AlH2(CH3) adsorbed on Al/Co-terminated CoAl(110) was studied in optB88-vdW//rev-vdW-DF2 (remark: the same calculation in rev-vdW-DF2 missed its lab check on binding energies), where its adsorption Gibbs free energy ΔG$_{ads}$(T, p) at T = 200 °C and p = 10 Pa, harmonic approximation equals -2.30 eV, its adsorption Gibbs free energy ΔG$_{ads}$(T, p) at T = 300 °C and p = 10 Pa, harmonic approximation equals -2.06 eV and its adsorption Gibbs free energy ΔG$_{ads}$(T, p) at T = 400 °C and p = 10 Pa, harmonic approximation equals -1.82 eV.

Al/Rh-terminated RhAl(110) with adsorbed Rh(CH$_2$CHCH$_2$)(CO)$_2$ was studied in RPBE//rev-vdW-DF2 (remark: the same calculation in rev-vdW-DF2 missed its lab check on binding energies), where its adsorption Gibbs free energy ΔG$_{ads}$(T, p) at T = 200 °C and p = 10 Pa, harmonic approximation equals 0.00 eV, its adsorption Gibbs free energy ΔG$_{ads}$(T, p) at T = 300 °C and p = 10 Pa, harmonic approximation equals 0.29 eV and its adsorption Gibbs free energy ΔG$_{ads}$(T, p) at T = 400 °C and p = 10 Pa, harmonic approximation equals 0.59 eV.

Within optB88-vdW//rev-vdW-DF2, CH$_3$NH$_2$ adsorbed on the Si-terminated C54 TiSi$_2$(111) surface (remark: the same calculation in rev-vdW-DF2 missed its lab check on binding energies) is found to have an adsorption Gibbs free energy ΔG$_{ads}$(T, p) at T = 200 °C and p = 10 Pa, harmonic approximation of 0.42 eV, an adsorption Gibbs free energy ΔG$_{ads}$(T, p) at T = 300 °C and p = 10 Pa, harmonic approximation of 0.67 eV and an adsorption Gibbs free energy ΔG$_{ads}$(T, p) at T = 400 °C and p = 10 Pa, harmonic approximation of 0.92 eV.

Al(CH3CH(CH2)CH3)3 adsorbed on Al/Ir-terminated IrAl(110) was studied in r²SCAN+rVV10//rev-vdW-DF2 (remark: the same calculation in rev-vdW-DF2 missed its lab check on binding energies), where its adsorption Gibbs free energy ΔG$_{ads}$(T, p) at T = 200 °C and p = 10 Pa, harmonic approximation equals -0.69 eV, its adsorption Gibbs free energy ΔG$_{ads}$(T, p) at T = 300 °C and p = 10 Pa, harmonic approximation equals -0.37 eV and its adsorption Gibbs free energy ΔG$_{ads}$(T, p) at T = 400 °C and p = 10 Pa, harmonic approximation equals -0.06 eV.

Within rev-vdW-DF2, H2 adsorbed on Ru(0001) (remark: this method missed its lab check on binding energies) is found to have an adsorption Gibbs free energy ΔG$_{ads}$(T, p) at T = 200 °C and p = 10 Pa, harmonic approximation of 0.40 eV, an adsorption Gibbs free energy ΔG$_{ads}$(T, p) at T = 300 °C and p = 10 Pa, harmonic approximation of 0.59 eV and an adsorption Gibbs free energy ΔG$_{ads}$(T, p) at T = 400 °C and p = 10 Pa, harmonic approximation of 0.78 eV.

HCN adsorbed on Si-terminated ZrSi2(021) (axes c < a < b) was studied in r²SCAN+rVV10//rev-vdW-DF2 (remark: the same calculation in rev-vdW-DF2 missed its lab check on binding energies), where its adsorption Gibbs free energy ΔG$_{ads}$(T, p) at T = 200 °C and p = 10 Pa, harmonic approximation equals -0.66 eV, its adsorption Gibbs free energy ΔG$_{ads}$(T, p) at T = 300 °C and p = 10 Pa, harmonic approximation equals -0.39 eV and its adsorption Gibbs free energy ΔG$_{ads}$(T, p) at T = 400 °C and p = 10 Pa, harmonic approximation equals -0.13 eV.

Within optB88-vdW//rev-vdW-DF2, CH3CH2CH2CH3 adsorbed on Ni/Si-terminated NiSi(010) (axes b < a < c) (remark: the same calculation in rev-vdW-DF2 missed its lab check on binding energies) is found to have an adsorption Gibbs free energy ΔG$_{ads}$(T, p) at T = 200 °C and p = 10 Pa, harmonic approximation of 0.62 eV, an adsorption Gibbs free energy ΔG$_{ads}$(T, p) at T = 300 °C and p = 10 Pa, harmonic approximation of 0.85 eV and an adsorption Gibbs free energy ΔG$_{ads}$(T, p) at T = 400 °C and p = 10 Pa, harmonic approximation of 1.07 eV.

Within optB88-vdW//rev-vdW-DF2, Co/Si-terminated CoSi(100) with adsorbed C$_2$H$_2$ (remark: the same calculation in rev-vdW-DF2 missed its lab check on binding energies) is found to have an adsorption Gibbs free energy ΔG$_{ads}$(T, p) at T = 200 °C and p = 10 Pa, harmonic approximation of -0.64 eV, an adsorption Gibbs free energy ΔG$_{ads}$(T, p) at T = 300 °C and p = 10 Pa, harmonic approximation of -0.38 eV and an adsorption Gibbs free energy ΔG$_{ads}$(T, p) at T = 400 °C and p = 10 Pa, harmonic approximation of -0.12 eV.

MoF$_3$(ads) on Mo$_3$Si(110) with Si termination was studied in optB88-vdW//rev-vdW-DF2 (remark: the same calculation in rev-vdW-DF2 missed its lab check on binding energies), where its adsorption Gibbs free energy ΔG$_{ads}$(T, p) at T = 200 °C and p = 10 Pa, harmonic approximation equals -2.30 eV, its adsorption Gibbs free energy ΔG$_{ads}$(T, p) at T = 300 °C and p = 10 Pa, harmonic approximation equals -2.02 eV and its adsorption Gibbs free energy ΔG$_{ads}$(T, p) at T = 400 °C and p = 10 Pa, harmonic approximation equals -1.74 eV.

(CH$_3$)$_3$CNH$_2$ bound to the silicon-terminated (10$\bar{1}$1) face of hexagonal-phase MoSi$_2$ was studied in rev-vdW-DF2 (remark: this method missed its lab check on binding energies), where its adsorption Gibbs free energy ΔG$_{ads}$(T, p) at T = 200 °C and p = 10 Pa, harmonic approximation equals 0.13 eV, its adsorption Gibbs free energy ΔG$_{ads}$(T, p) at T = 300 °C and p = 10 Pa, harmonic approximation equals 0.40 eV and its adsorption Gibbs free energy ΔG$_{ads}$(T, p) at T = 400 °C and p = 10 Pa, harmonic approximation equals 0.67 eV.

Within r²SCAN+rVV10//rev-vdW-DF2, NiI2 adsorbed on Ni(111) (remark: the same calculation in rev-vdW-DF2 missed its lab check on binding energies) is found to have an adsorption Gibbs free energy ΔG$_{ads}$(T, p) at T = 200 °C and p = 10 Pa, harmonic approximation of -2.84 eV, an adsorption Gibbs free energy ΔG$_{ads}$(T, p) at T = 300 °C and p = 10 Pa, harmonic approximation of -2.57 eV and an adsorption Gibbs free energy ΔG$_{ads}$(T, p) at T = 400 °C and p = 10 Pa, harmonic approximation of -2.30 eV.

TaI5 adsorbed on Si-terminated TaSi2(10-12) was studied in optB88-vdW//rev-vdW-DF2 (remark: the same calculation in rev-vdW-DF2 missed its lab check on binding energies; some starts fell apart, so it may be short-lived), where its adsorption Gibbs free energy ΔG$_{ads}$(T, p) at T = 200 °C and p = 10 Pa, harmonic approximation equals -1.15 eV, its adsorption Gibbs free energy ΔG$_{ads}$(T, p) at T = 300 °C and p = 10 Pa, harmonic approximation equals -0.86 eV and its adsorption Gibbs free energy ΔG$_{ads}$(T, p) at T = 400 °C and p = 10 Pa, harmonic approximation equals -0.57 eV.

Within optB88-vdW//rev-vdW-DF2, atomic I adsorbed on Si-terminated TiSi(210) (axes b < c < a) (remark: the same calculation in rev-vdW-DF2 missed its lab check on binding energies) is found to have an adsorption Gibbs free energy ΔG$_{ads}$(T, p) at T = 200 °C and p = 10 Pa, harmonic approximation of -1.72 eV, an adsorption Gibbs free energy ΔG$_{ads}$(T, p) at T = 300 °C and p = 10 Pa, harmonic approximation of -1.52 eV and an adsorption Gibbs free energy ΔG$_{ads}$(T, p) at T = 400 °C and p = 10 Pa, harmonic approximation of -1.32 eV.

Within rev-vdW-DF2, MoI4 adsorbed on Si-terminated Mo5Si3(110) (remark: this method missed its lab check on binding energies; some starts fell apart, so it may be short-lived) is found to have an adsorption Gibbs free energy ΔG$_{ads}$(T, p) at T = 200 °C and p = 10 Pa, harmonic approximation of -2.19 eV, an adsorption Gibbs free energy ΔG$_{ads}$(T, p) at T = 300 °C and p = 10 Pa, harmonic approximation of -1.89 eV and an adsorption Gibbs free energy ΔG$_{ads}$(T, p) at T = 400 °C and p = 10 Pa, harmonic approximation of -1.59 eV.

Within RPBE//rev-vdW-DF2, Al(C2H5)Cl2 adsorbed on Al-terminated Al3Ta(110) (remark: the same calculation in rev-vdW-DF2 missed its lab check on binding energies) is found to have an adsorption Gibbs free energy ΔG$_{ads}$(T, p) at T = 200 °C and p = 10 Pa, harmonic approximation of 0.30 eV, an adsorption Gibbs free energy ΔG$_{ads}$(T, p) at T = 300 °C and p = 10 Pa, harmonic approximation of 0.57 eV and an adsorption Gibbs free energy ΔG$_{ads}$(T, p) at T = 400 °C and p = 10 Pa, harmonic approximation of 0.85 eV.

Within optB88-vdW//rev-vdW-DF2, Co(CH$_2$CHCH$_2$)(CO)$_3$/Co(0001) (remark: the same calculation in rev-vdW-DF2 missed its lab check on binding energies) is found to have an adsorption Gibbs free energy ΔG$_{ads}$(T, p) at T = 200 °C and p = 10 Pa, harmonic approximation of -0.96 eV, an adsorption Gibbs free energy ΔG$_{ads}$(T, p) at T = 300 °C and p = 10 Pa, harmonic approximation of -0.66 eV and an adsorption Gibbs free energy ΔG$_{ads}$(T, p) at T = 400 °C and p = 10 Pa, harmonic approximation of -0.36 eV.

Al(CH$_3$)F$_2$/Rh(111) was studied in r²SCAN+rVV10//rev-vdW-DF2 (remark: the same calculation in rev-vdW-DF2 missed its lab check on binding energies; some starts fell apart, so it may be short-lived; the slab's lower magnetic state isn't used), where its adsorption Gibbs free energy ΔG$_{ads}$(T, p) at T = 200 °C and p = 10 Pa, harmonic approximation equals -0.35 eV, its adsorption Gibbs free energy ΔG$_{ads}$(T, p) at T = 300 °C and p = 10 Pa, harmonic approximation equals -0.10 eV and its adsorption Gibbs free energy ΔG$_{ads}$(T, p) at T = 400 °C and p = 10 Pa, harmonic approximation equals 0.15 eV.

Within rev-vdW-DF2, SiHF3 adsorbed on Si-terminated IrSi(011) (axes b < a < c) (remark: this method missed its lab check on binding energies) is found to have an adsorption Gibbs free energy ΔG$_{ads}$(T, p) at T = 200 °C and p = 10 Pa, harmonic approximation of 0.85 eV, an adsorption Gibbs free energy ΔG$_{ads}$(T, p) at T = 300 °C and p = 10 Pa, harmonic approximation of 1.06 eV and an adsorption Gibbs free energy ΔG$_{ads}$(T, p) at T = 400 °C and p = 10 Pa, harmonic approximation of 1.27 eV.

Within r²SCAN+rVV10//rev-vdW-DF2, BH$_2$Br/Mo(321) (remark: the same calculation in rev-vdW-DF2 missed its lab check on binding energies; some starts fell apart, so it may be short-lived) is found to have an adsorption Gibbs free energy ΔG$_{ads}$(T, p) at T = 200 °C and p = 10 Pa, harmonic approximation of -1.95 eV, an adsorption Gibbs free energy ΔG$_{ads}$(T, p) at T = 300 °C and p = 10 Pa, harmonic approximation of -1.69 eV and an adsorption Gibbs free energy ΔG$_{ads}$(T, p) at T = 400 °C and p = 10 Pa, harmonic approximation of -1.43 eV.

Al(dmap)Cl2 adsorbed on Al/Ni-terminated NiAl(110) (dmap: 1-dimethylamino-2-propoxide) was studied in r²SCAN+rVV10//rev-vdW-DF2 (remark: the same calculation in rev-vdW-DF2 missed its lab check on binding energies; an adsorbate has partly split), where its adsorption Gibbs free energy ΔG$_{ads}$(T, p) at T = 200 °C and p = 10 Pa, harmonic approximation equals -0.46 eV, its adsorption Gibbs free energy ΔG$_{ads}$(T, p) at T = 300 °C and p = 10 Pa, harmonic approximation equals -0.18 eV and its adsorption Gibbs free energy ΔG$_{ads}$(T, p) at T = 400 °C and p = 10 Pa, harmonic approximation equals 0.09 eV.

BH2OC(CF3)(CHC(CF3)(O)) adsorbed on Ir(111) was studied in rev-vdW-DF2 (remark: this method missed its lab check on binding energies; a bond is so stretched that an adsorbate may be little more than its pieces; some starts fell apart, so it may be short-lived), where its adsorption Gibbs free energy ΔG$_{ads}$(T, p) at T = 200 °C and p = 10 Pa, harmonic approximation equals -0.62 eV, its adsorption Gibbs free energy ΔG$_{ads}$(T, p) at T = 300 °C and p = 10 Pa, harmonic approximation equals -0.31 eV and its adsorption Gibbs free energy ΔG$_{ads}$(T, p) at T = 400 °C and p = 10 Pa, harmonic approximation equals -0.01 eV.

Within optB88-vdW//rev-vdW-DF2, CO on Ru/Si-terminated RuSi(110) (CsCl prototype) (remark: the same calculation in rev-vdW-DF2 missed its lab check on binding energies) is found to have an adsorption Gibbs free energy ΔG$_{ads}$(T, p) at T = 200 °C and p = 10 Pa, harmonic approximation of -0.56 eV, an adsorption Gibbs free energy ΔG$_{ads}$(T, p) at T = 300 °C and p = 10 Pa, harmonic approximation of -0.33 eV and an adsorption Gibbs free energy ΔG$_{ads}$(T, p) at T = 400 °C and p = 10 Pa, harmonic approximation of -0.10 eV.

Within r²SCAN+rVV10//rev-vdW-DF2, HBr adsorbed on Al-terminated γ-TiAl(110) (remark: the same calculation in rev-vdW-DF2 missed its lab check on binding energies; the slab's lower magnetic state isn't used) is found to have an adsorption Gibbs free energy ΔG$_{ads}$(T, p) at T = 200 °C and p = 10 Pa, harmonic approximation of 0.72 eV, an adsorption Gibbs free energy ΔG$_{ads}$(T, p) at T = 300 °C and p = 10 Pa, harmonic approximation of 0.92 eV and an adsorption Gibbs free energy ΔG$_{ads}$(T, p) at T = 400 °C and p = 10 Pa, harmonic approximation of 1.12 eV.

Within RPBE//rev-vdW-DF2, the Mo$_2$N(001) slab (β phase, Mo/N termination) with MoOCl$_3$ adsorbed (remark: the same calculation in rev-vdW-DF2 missed its lab check on binding energies) is found to have an adsorption Gibbs free energy ΔG$_{ads}$(T, p) at T = 200 °C and p = 10 Pa, harmonic approximation of -2.06 eV, an adsorption Gibbs free energy ΔG$_{ads}$(T, p) at T = 300 °C and p = 10 Pa, harmonic approximation of -1.73 eV and an adsorption Gibbs free energy ΔG$_{ads}$(T, p) at T = 400 °C and p = 10 Pa, harmonic approximation of -1.41 eV.